Calculated properties

monoclinic ordered InP0.4As0.6 (Cm), at 3 GPa; r2SCAN; atomic volume: 26.2 Å3/atom
Ni2Ga2Ge (C2/m); PBEsol; atomic volume: 13.6 Å3/atom
trigonal strontium calcium arsenide SrCa2As2 (P-3m1), (0001) in-plane biaxial strain of -2.4%; PBEsol; atomic volume: 29.1 Å3/atom
tetragonal YScSb2O8 (I-4m2); MACE-MPA-0 (machine-learned potential); atomic volume: 14.3 Å3/atom